Q: What does r²SCAN give for tetragonal YCuMnGe2 [I-4m2, #119] (ε_[110] = +0.75%, uniaxial)?
A: The theoretical bandgap is 0.0 eV.

Task: estimate the r²SCAN result for rhombohedral ZnVF6 [R-3m, #166].
Answer: formation energy per atom -2.6 eV atom⁻¹

Q: What does PBEsol give for NaCu4P3 [R-3m]?
A: The compression modulus is 72 GPa.

Task: estimate the PBEsol result for orthorhombic TaV2Si6 [C222, #21].
Answer: near-Fermi-level density of states (DOS, window half-width ≈ 0.2 eV) 0.493 states/eV per atom, polycrystalline shear modulus in the Voigt-Reuss-Hill approximation 151.7 GPa, E_VRH 359.2 GPa, polycrystalline Poisson's ratio ν (Hill average) 0.184, polycrystalline longitudinal sound velocity 7.857 km s⁻¹ and S-wave velocity of the polycrystalline material 4.892 km s⁻¹

Q: What does GFN1-xTB (tight binding) give for InGa4NAs4 [R3m] (remark: without LO-TO splitting)?
A: The highest-frequency Γ mode without LO–TO splitting is 449 cm⁻¹.

Task: estimate the HISS result for cubic CoAl2 [Fm-3m, #225].
Answer: C44 47.52 GPa, polycrystalline Poisson's ratio ν (Hill average) 0.326, polycrystalline longitudinal sound velocity 6.862 km s⁻¹, S-wave velocity of the polycrystalline material 3.488 km s⁻¹ and Debye temperature from elastic constants 478.8 K

Task: estimate the PBEsol result for Ba3P2O2Se6 [P-3m1] (+1.5% biaxial strain in the (0001) plane, other dimensions held) (remark: doubtful).
Answer: ⟨ε_∞⟩ 5.350 and direction-averaged n(0) 2.313

Q: What does r²SCAN give for monoclinic Au2InSn [Pm, #6]?
A: The near-Fermi-level density of states (DOS, window half-width ≈ 0.2 eV) is 0.315 states/eV per atom, the mean Fermi velocity ⟨v_F⟩ is 10.91 10⁵ m/s, the direction-averaged Drude plasma frequency is 7.633 eV and the ⟨ρλ⟩ (orientational average) is 10.68 10⁻¹⁶ Ω m².